First-principles data

Calculations on trigonal ordered In₀.₅Ga₀.₅N (space group P3m1) with GGA-PBE yield an atomic volume of 13.8 Å³/atom.